Q: What does ωB97X-D3(BJ) give for gaseous SbH(NHMe)2⁺ (doublet, cation of: hydridobis(methylamido)antimony)?
A: The lowest Hirshfeld spin population on one methylamido ligand is 0.00 and the highest Hirshfeld spin population on one methylamido ligand is 0.90.

Task: estimate the ωB97X-D3(BJ) result for gaseous PH(NHMe)2⁺ (doublet, cation of: bis(methylamino)phosphine).
Answer: lowest Hirshfeld spin population on one methylamido ligand 0.11 and highest Hirshfeld spin population on one methylamido ligand 0.29